Simulation summary

crystal & case & theory & remark & Fermi level above the amorphous Si$_3$N$_4$ VBM at which charge states +2 and +1 have equal formation energy [eV] & Fermi level above the amorphous Si$_3$N$_4$ VBM at which charge states +1 and 0 have equal formation energy [eV] \\
\hline
N dangling bond (backed by two Si) with Se in place of the N near the interface of SiO2 on Si3N4 & 6.0 angstroms inside the Si$_3$N$_4$ (amorphous) from interface 2 & HISS & one site in one model; the glass itself may hold the carrier; the same calculation in HSE06 missed its lab check & 0.72 & 0.94 \\